Computed values

Ga4Se3S, sheet, +0.5% biaxial strain in its plane
functional: HSEsol
calculated smallest direct gap: 3.031 eV

MoN₂Ti [P3̄m1]
functional: DFT-LDA
remark: without LO-TO splitting
top optical phonon: 638 cm-1

O₆PbSi₂Sr [P4/mmm]
functional: DFT (r2SCAN)
remark: doubtful: it includes the strain energy of another functional's geometry
energy of formation: -2.54 eV/atom

Ni₅Te₈ [P3̄m1], (112̄0) biaxial strain, ε = +1.6%
functional: DFT (PBE)
density of states within about 0.4 eV of the Fermi level: 0.616 states/eV per atom
energy relative to the unstrained cell: 3.187 meV/atom
mean in-plane stress, positive in tension: 1.474 GPa